{"compound": "transfer of CH3 from the Al(Me-amd)(CH3) adsorbate onto the Cu(111) surface, leaving Al(Me-amd)*", "system": "Me-amd: N,N'-dimethylacetamidinate", "method": "r2SCAN+rVV10//rev-vdW-DF2", "remark": "this method puts whole depositions too far uphill", "ΔE_rxn (species adsorbed separately) [eV]": 0.52}